First-principles data

Ge(110), with one H on each top Ge atom, etch step (*Ge)(*GeH)2Ge(NH2) + H2O(g) → (*Ge)(*GeH)Ge(NH2)(OH) + *GeH2 (H2O breaking the Ge-Ge chain bond), 1.36 nm² cell
functional: r2SCAN+rVV10
Ge-O distance at the transition state (a bond that the reaction forms): 1.92 Å
Ge-H distance at the transition state (a bond that the reaction forms): 1.77 Å
scissile O–H bond length in the transition structure: 1.19 Å
scissile Ge–Ge bond length in the transition-state geometry: 3.62 Å
lower limit for the imaginary reaction-coordinate frequency of the activated complex: 583 cm^-1